Calculated properties

ωB97M-V//ωB97X-D3(BJ) run on gaseous CH3Si(O)(CH3)OSi(CH3)3 (remark: not checked against measurements) finished: adiabatic ionization potential with rearrangement of the cation = 5.73 eV
ωB97M-V/SMD//B3LYP-D4 run on OH⁻ attack on a GeCl(OH)2-OGeH3 cluster representing GeO2 with Ge–O bond rupture in aqueous medium, 3 additional explicit H₂O, etchant at 1 mol L⁻¹, associative reaction path (remark: this method missed its lab check) finished: ΔE‡_elec(gas) contribution to ΔG‡ (25 °C) = 76.6 kJ/mol, continuum solvation component of the Gibbs free energy barrier at 25 °C = -1.2 kJ/mol, zero-point component ΔE_ZPE of the Gibbs activation energy at 25 °C = -16.8 kJ/mol, thermal contribution to the activation enthalpy (excluding zero-point energy) at 25 °C = -2.3 kJ/mol, entropic barrier −TΔS‡ at 25 °C = 4.2 kJ/mol
optB88-vdW//rev-vdW-DF2 run on the reaction Cu(P(CH3)3)(acac)(g) + 3/2 [AlCl3]2(g) + 7/2 H2(g) → CuAl2(s) + Al(acac)Cl2(g) + P(CH3)3(g) + 7 HCl(g), acac: acetylacetonate (remark: this method missed its lab check, putting depositions too far uphill) finished: reaction energy without zero-point or thermal corrections = 6.48 eV, reaction free energy ΔG(T = 200 °C, p_i = 1 bar for each gas) = 4.37 eV, reaction free energy ΔG(T = 300 °C, p_i = 1 bar for each gas) = 3.94 eV, reaction free energy ΔG(T = 400 °C, p_i = 1 bar for each gas) = 3.52 eV
transition-state theory on r2SCAN+rVV10 run on amorphous InGaZnO4 surface bearing 6.9 OH groups per nm², reaction O-TaCl4* + H2O → O-TaCl3(OH)* + HCl (co-reactant's ligand exchange; following O-H* + TaCl5 → O-TaCl4* + HCl; the grafted Ta is bonded to one O and one OH of the surface), periodic surface cell, 1.16 nm² (remark: this method missed its lab check on barriers; a higher saddle may lie on the way; one patch of a glass that a learned potential made) finished: log10 r (r in s⁻¹ per free site), from the gas phase at 1 Torr and 300 °C = 1.0, log10 r (r in s⁻¹ per free site), from the gas phase at 1 Torr and 400 °C = 1.2
r2SCAN run on In-Ga-Zn oxide (amorphous, 1:1:2 metal atomic ratio), O atom (bonded to 1 In, 1 Ga and 2 Zn; 3.23 Å from the defect) at interstitial H (charge -1; as H on metal; nearest metals Zn at 1.7 Å, Zn at 1.9 Å, In at 2.2 Å, Zn at 2.7 Å and Ga at 3.5 Å) (remark: such values missed their lab check; a learned potential made the glass; usually not the lowest form at this charge) finished: nuclear quadrupole coupling constant C_Q of ¹⁷O = 3.71 MHz, quadrupolar asymmetry = 0.48
HSE06 run on monoclinic (P21/c) Hf0.5Zr0.5O2 where Y and Ti occupy 12.5% and 6.25% of the cation sites and compensating vacancies occupy 3.12% of the O sites, cell and ions relaxed to zero stress, single Hf13Zr13Y4Ti2O62 SQS cell (remark: not checked against measurements) finished: computed band-gap energy (counting any defect levels) = 4.64 eV
scalar-relativistic r2SCAN run on an isolated pair of neutral Na and As atoms, lowest electronic state found finished: relative energy E_rel of the second-lowest vs. the lowest electronic configuration found at 0.6 Å = 0.17 eV, relative energy E_rel of the second-lowest vs. the lowest electronic configuration found at 1.1 Å = 1 eV, relative energy E_rel of the second-lowest vs. the lowest electronic configuration found at 1.2 Å = 0.96 eV, relative energy E_rel of the second-lowest vs. the lowest electronic configuration found at 1.3 Å = 0.85 eV, relative energy E_rel of the second-lowest vs. the lowest electronic configuration found at 1.4 Å = 0.65 eV, relative energy E_rel of the second-lowest vs. the lowest electronic configuration found at 1.5 Å = 0.34 eV
HSE06 at r2SCAN's lattice run on low quartz (SiO2), interstitial O (O_i), charge +1, C1 symmetry, atom: the defect's O, with 1 O and 1 Si as neighbours finished: ω_E (stiffest axis, all other atoms clamped) = 990 1/cm
HSE06 (partly with r2SCAN force constants) + T-matrix and Boltzmann transport run on ZB InP, Hf-on-In substitution (HfIn), defects of charge +1 at 1 × 10²⁰ cm⁻³, no scattering by free electrons or holes (remark: the same calculation in r2SCAN missed its lab check on dopants that give free carriers; the defect's scattering is probably a little low) finished: lattice thermal conductivity κ_L at 300 K for a boundary mean free path of 20 nm = 4.30 W/m·K, lattice thermal conductivity κ_L at 300 K for a boundary mean free path of 100 nm = 10.2 W/m·K, lattice thermal conductivity κ_L at 300 K for a boundary mean free path of 1000 nm = 20.5 W/m·K
HSE06 run on free-standing 2H-phase WSe2 monolayer with one Se atom replaced by SH (remark: such sites, shapes and spins missed their lab check) finished: M_tot (spin only, q = +1) = 0.0 Bohr magnetons, M_tot (spin only, q = 0) = 1 Bohr magnetons
HSE06 on r2SCAN geometries run on amorphous In-Zn-O with In:Zn = 1:2, O atom (neighbours Zn at 2.02 Å (which has 4 O), In at 2.09 Å (6 O), In at 2.11 Å (4 O), Zn at 2.15 Å (5 O); 2.71 Å from the defect) at an O vacancy (charge +1; the missing O was bonded to 4 In; nearest metals In at 1.9 Å, In at 2.1 Å, In at 2.5 Å, Zn at 2.9 Å and In at 2.9 Å) (remark: a learned potential made the glass; it may ionize in a larger cell; this form is never the stable one in HSE06) finished: atomic s spin population ρ_s in the PAW sphere = 0.007 electrons, l = 1 projected spin population in the atom's PAW augmentation sphere = 0.051 electrons
DD-RSH-CAM run on bromellite (BeO), P-on-O substitution (PO) finished: d_NN(P–O) at q = +5 = 1.60 Å, displacement of P from the lattice site in charge state +5 = 1.38 Å, d_NN(P–O) at q = +3 = 1.66 Å, displacement of P from the lattice site in charge state +3 = 0.97 Å, d_NN(P–O) at q = +2 = 1.71 Å, displacement of P from the lattice site in charge state +2 = 0.43 Å
LDA run on layered hexagonal AlN alloyed with Sc (41.7% of the cation sublattice), flat layers imposed, epitaxial constraint: wurtzite-phase (0001), biaxial strain 0%, single quasirandom configuration, Al28Sc20N48 (remark: not checked against measurements) finished: total energy relative to the wurtzite-structure film = 100.6 meV per formula unit
r2SCAN ΔSCF on r2SCAN+rVV10 geometries run on Ru(0001)-(2×2) with 0.25 ML of O in hcp sites, N atom (bonded to 3 Ru of the surface) of adsorbed atomic N, θ = 0.99 nm⁻² (remark: not checked against measurements) finished: ΔBE(N 1s) vs. N bonded to 3 H in gas-phase NH3, after adding the work function Φ of the adsorbate-free surface = -3.45 eV, initial-state contribution to ΔCEBE(N 1s) w.r.t. N bonded to 3 H in an isolated NH3 molecule, with the work function φ of the adsorbate-free slab added = 2.45 eV, core-hole screening part of ΔE_B(N 1s) relative to N coordinated by 3 H in NH3(g), with the adsorbate-free work function Φ added = -5.90 eV
transition-state theory on r2SCAN+rVV10 (no better than guessing on published processes) run on bare Cu(111) versus amorphous Si3N4 with 4.3 NH2 and 4.3 NH per nm², initial uptake of isopropoxodimethylaluminium with no inhibitor, precursor gas at 10 Pa (remark: this method missed its lab check on sticking probabilities; first steps on ideal surfaces, not a film's selectivity; one patch of a glass that a learned potential made; the slab has a lower form; this approach missed its lab check on selectivity; uptake on Cu(111) may be too high) finished: log10 of the uptake rate ratio of Cu(111) to Si3N4 at 150 °C = 0.0, log10 of the uptake rate ratio of Cu(111) to Si3N4 at 250 °C = 0.0, log10 of the uptake rate ratio of Cu(111) to Si3N4 at 350 °C = 0.0
RPBE on r2SCAN+rVV10 geometries run on isolated Co atom on suspended defect-free graphene, strained 6% biaxially in tension (remark: the same calculation in r2SCAN+rVV10 missed its lab check) finished: binding energy at the global-minimum site with respect to the free atom, positive if bound = 1.05 eV, relative energy of the permeation transition state (reference: isolated atom) = 1.95 eV
r2SCAN+rVV10 run on amorphous Al2O3 with 7.2 OH per nm², etch step *Al + *OH + HBr(g) → *Al-Br + H2O(g) (HBr turning OH into H2O), 1.11 nm² cell (remark: not checked against measurements; one patch of a glass that a learned potential made; other bonds change too; the surface is metastable, as it has a lower form) finished: reaction energy from the separated reactants to the separated products = -0.24 eV, ΔE from separated reactants to adsorbed products, prior to desorption = -0.78 eV
optB88-vdW//rev-vdW-DF2 run on IrF4 (Fdd2) (remark: open d shells are described poorly without a U; only collinear orders in a small cell were searched) finished: M_tot per f.u. = 1 Bohr magnetons, maximum local magnetic moment = 0.65 Bohr magnetons
RPBE run on cubic TiN (Fm-3m, no. 225), tensile axis ∥ [211], all other σ_ij = 0 finished: σ_true at 1% tensile strain = 4.20 GPa, σ_true at 2.5% tensile strain = 10.1 GPa, σ_true at 5% tensile strain = 18.8 GPa, σ_true at 7.5% tensile strain = 26.0 GPa, σ_true at 10% tensile strain = 31.3 GPa, σ_true at 12.5% tensile strain = 34.4 GPa
r2SCAN+rVV10//rev-vdW-DF2 run on dissociation of adsorbed Mo((CH3)3CN)(N(CH3)2) into Mo(N(CH3)2)* and (CH3)3CN* on Mo(321) (remark: the same calculation in rev-vdW-DF2 missed its lab check; a ligand is bound by another atom than usual) finished: activation energy (E_a) relative to the adsorbed reactant state = 0.77 eV
scalar-relativistic r2SCAN run on isolated neutral Ar–Lu atom pair, lowest state found, E_int/V_nn, with V_nn the nuclear repulsion energy (remark: not checked against measurements) finished: screening function Φ(R = 0.7 Å) = 0.0210, screening function Φ(R = 0.8 Å) = 0.0148, screening function Φ(R = 0.9 Å) = 0.0104, screening function Φ(R = 1 Å) = 0.00749, screening function Φ(R = 1.1 Å) = 0.00548, screening function Φ(R = 1.2 Å) = 0.00405
LDA on r2SCAN+rVV10 geometries run on vacuum-separated ZrO2 (001) slab containing 8 cation planes and constructed from the non-centrosymmetric orthorhombic structure (space group Pca2_1), 2 H2O added per 27 Å² cell on each of the two surfaces, polar c axis, (+) and (−) faces those of the as-cut slab (remark: not checked against measurements) finished: E_rel of the parent crystal (reference: bulk monoclinic P21/c) = 40.1 meV per cation
G0W0@r2SCAN + r2SCAN relaxation energies run on monoclinic ScAl7N8 (Cm, no. 8), interstitial Ru (Ru_i), ordered phase of the alloy (remark: a lower state may be missing; less sure for a partly filled d or f shell; an unsure finite-size correction; the host's gap may be too narrow; not converged with the cell's size; not checked against measurements) finished: transition level ε(3+/2+) measured from the VBM = 1.31 eV, transition level ε(2+/+) measured from the VBM = 3.37 eV
r2SCAN run on hexagonal TaN (P-6m2, no. 187), interstitial O (O_i), ground-state configuration, O adjacent to 3 Ta and 6 N (remark: rough, from a coarse k-mesh) finished: defect relaxation volume = 10.1 Å^3
r2SCAN+rVV10//rev-vdW-DF2 run on adsorbed CH3CH2C on Co/Si-terminated CoSi(100) (remark: the same calculation in rev-vdW-DF2 missed its lab check; the slab's lower magnetic state isn't used) finished: formation energy referenced to gas-phase CH4 and H2 = 2.35 eV
LAK + Boltzmann transport with a constant mean free path run on rhombohedral Li3In2 (R-3m, no. 166), cell and coordinates from the r²SCAN meta-GGA (remark: the same calculation in r2SCAN missed its lab check) finished: ordinary Hall coefficient for B ∥ a and ω_cτ ≪ 1 at 295 K (R_H < 0 for electrons) = 2.63 ×10⁻¹⁰ m³/C, low-field ordinary Hall coefficient R_H at 295 K for B ∥ c = 5.70 ×10⁻¹⁰ m³/C, orientationally averaged weak-field ordinary Hall coefficient at 295 K = 3.65 ×10⁻¹⁰ m³/C
HSE06 on r2SCAN geometries run on In-Ga-Zn oxide (amorphous, 3:1:2 metal atomic ratio), O atom (bonded to 1 In, 1 Ga and 1 Zn; 3.95 Å from the defect) at an O vacancy (charge 0; the missing O was bonded to 3 In and 1 Zn; nearest metals Zn at 1.5 Å, In at 2.0 Å, In at 2.4 Å, In at 2.7 Å and In at 3.4 Å) (remark: such values missed their lab check; a learned potential made the glass; includes a lasting rearrangement of the glass) finished: nuclear quadrupole coupling constant C_Q of ¹⁷O = -5.00 MHz
r2SCAN-D4//ωB97X-D3(BJ) run on gas-phase dissociative electron attachment e⁻ + TaCl(OEt) → TaCl⁻ + OEt (remark: not checked against measurements; a ground state's spin is unsure; a structure keeps a stray imaginary mode) finished: thermodynamic threshold (T = 0 K) = 4.29 eV
scalar-relativistic r2SCAN run on isolated neutral Mg–S atom pair, lowest electronic state identified finished: highest occupied one-electron energy level at an internuclear separation of 0.4 Å = -4.65 eV, highest occupied one-electron energy level at an internuclear separation of 0.45 Å = -5.98 eV, highest occupied one-electron energy level at an internuclear separation of 0.5 Å = -5.61 eV, highest occupied one-electron energy level at an internuclear separation of 0.6 Å = -6.01 eV, highest occupied one-electron energy level at an internuclear separation of 0.7 Å = -6.07 eV, highest occupied one-electron energy level at an internuclear separation of 0.8 Å = -5.93 eV
r2SCAN run on HCP Ru (0001)/rock-salt TaN (001) (4 atomic planes)/HCP Ru (0001) stack, written from the bottom layer up, lattice-matched with 15:10:15 surface cells, strains up to 1.8%, close-packed rows misoriented by 4° at the lower interface and 4° at the upper (remark: this method missed its lab check; an idealized interface) finished: adhesion energy between the TaN and the upper Ru = 3.80 J/m^2
PBE0-D3(BJ)//ωB97X-D3(BJ) run on gaseous SeOCl, name: chlorooxoselenium (remark: not checked against measurements) finished: ionisation energy (vertical) = 9.76 eV, adiabatic ionization potential = 9.63 eV, VEA = 1.71 eV
ωB97M-V//ωB97X-D3(BJ) run on gaseous RuOF2, name: difluorooxoruthenium (remark: not checked against measurements; a ground state's spin is unsure) finished: adiabatic ionization potential = 10.87 eV